r2SCAN+U+V (U and V by linear response) predicts that CaCuF4 in I4/mcm (element: Cu) has a largest atomic magnetic moment from r²SCAN+U+V of 0.80 μB.
r²SCAN gives Y3Co4 in Immm an enthalpy of formation of -0.1 eV/atom.
r2SCAN+rVV10 predicts that sulvanite Cu3VS4 in P-43m has a bulk modulus K of 50 GPa.
r²SCAN predicts that Ge3NdV in P6_3/mmc (remark: 4f levels left out) has a theoretical bandgap energy of 0.0 eV.